r2SCAN on HSE06 geometries run on Si (silicon), Ti(i) center, charge +1, spin 3/2, about Td symmetry, nucleus: Si with 4 Si at 2.36 Å, 8.06 Å from the atom with the most spin, mean of 24 alike (remark: the isotropic part lacks core polarization) finished: ²⁹Si isotropic hf coupling (A_xx + A_yy + A_zz)/3 = -1.49 MHz, A_dip(²⁹Si) (A∥ = A_iso + 2A_dip) = -0.05 MHz